Calculated properties

polar orthorhombic (Pca21) ZrO2 with Be on 3.12% of the cation sites and compensating vacancies on 1.56% of the O sites, clamped to the polar phase's (111) plane at -2% biaxial strain, in its own lowest orientation, one quasi-random Zr31BeO63 cell | DFT (r2SCAN) (remark: not checked against measurements) | theoretical energy gap (counting any defect levels): 4.02 eV